First-principles data

formula	space group	functional	formation enthalpy [eV per atom]	experiment
barium yttrium telluride (BaYTe2)	P6_3/mmc	PBEsol	-1.57	-
TlBa2BiS4	Cm	r2SCAN+rVV10	-1.48	-
cesium lithium chloride (CsLi4Cl5)	Pmc2_1	r2SCAN	-2.10	-
zinc-blende GaN	-	r2SCAN	-0.63	GaN (P63mc): formation enthalpy = -160 kJ/mol